RbHg<sub>2</sub>GaTe<sub>4</sub> (space group I222, no. 23)
functional: HSE06
theoretical smallest direct gap: 1.979 eV
hole mass (harmonic mean over directions): 1.143 m_e

HgPbTe<sub>2</sub> (space group P-4m2, no. 115)
functional: HSE06
theoretical smallest direct gap: 1.352 eV
hole mass (harmonic mean over directions): 0.456 m_e

BeBr2 (space group Ibam)
functional: HSE06@PBE
theoretical smallest direct gap: 6.632 eV

RbTlZn2Sb2 (space group P-3m1)
functional: HSE12
theoretical smallest direct gap: 1.100 eV

C6H11Cl3O2 (space group P21/c), at 2 GPa
functional: rVV10
theoretical smallest direct gap: 5.243 eV

P<sub>4</sub>SO<sub>6</sub> (space group P2<sub>1</sub>/c, no. 14)
functional: HSE06+D3(BJ)
theoretical smallest direct gap: 4.793 eV
hole mass (harmonic mean over directions): 0.977 m_e

ordered Cd<sub>0.5</sub>Hg<sub>0.5</sub>Se<sub>0.75</sub>S<sub>0.25</sub> (space group Pm, no. 6)
functional: HSE06
theoretical smallest direct gap: 0.749 eV
median energy of the optical transitions: 5.087 eV

ordered SrTa<sub>0.5</sub>Nb<sub>0.5</sub>NO<sub>2</sub> (space group P4cc, no. 103), external pressure of 2.5 GPa
functional: DD-RSH-CAM
theoretical smallest direct gap: 3.373 eV

BiSbS3 (space group C2/m)
functional: evGW@r2SCAN
theoretical smallest direct gap: 1.776 eV

Mg<sub>2</sub>YSbO<sub>6</sub> (space group R3, no. 146)
functional: HSE06
theoretical smallest direct gap: 5.568 eV
hole mass (harmonic mean over directions): 3.348 m_e

ordered GaTe<sub>0.5</sub>S<sub>0.5</sub> (space group R3m, no. 160), under uniaxial strain of -1% in the [1-100] direction
functional: GW (G0W0 from r2SCAN)
theoretical smallest direct gap: 1.704 eV

LiIrSe2 (space group P-3m1), pressure: 4 GPa
functional: LDA
theoretical smallest direct gap: 0.780 eV

Ca4N2HCl (space group R-3m)
functional: HSE06
theoretical smallest direct gap: 3.227 eV

As2S3 (space group P-1), +0.5% uniaxial strain along [010]
functional: HSE06+D3
theoretical smallest direct gap: 3.075 eV
energy relative to the unstrained cell: 0.049 meV/atom
uniaxial stress, positive in tension: 0.093 GPa
experiment: unstrained As2S3 (phase not stated): smallest direct gap = 2.9 eV (single crystal, optical absorption and reflectivity)

SO<sub>2</sub> (sulfur dioxide) (space group P2<sub>1</sub>, no. 4), external pressure of 0.5 GPa
functional: HSE06+D3
theoretical smallest direct gap: 4.828 eV

Pb2ZnWO6 (space group Fm-3m), on the lattice of Ba2ZnWO6
functional: HSE06@PBE
theoretical smallest direct gap: 3.845 eV